Calculated properties

single ruthenium adatom at a B step with a triangular microfacet on Ru(0001), with Al in every third edge site / GGA-PBEsol (remark: functionals disagree on its spin; the added element's arrangement is assumed) / closest Ru contact distance at the base of the step 2.47 Å / q<sub>B</sub> at the foot of the step -0.06 e / Hirshfeld local magnetic moment magnitude at the bottom of the step 0.00 Bohr magnetons